Calculated properties

| Compound | Space group | Case | Method | Density of states within about 0.4 eV of the Fermi energy [states/eV per atom] |
|---|---|---|---|---|
| Y2TiPt3Al4 | P-4m2 | neutral Y-on-Pt antisite (5-fold site), 30-atom cell | PBEsol | 0.622 |
| orthorhombic HfRhAl intermetallic | Pnma | - | HSE06 | 0.369 |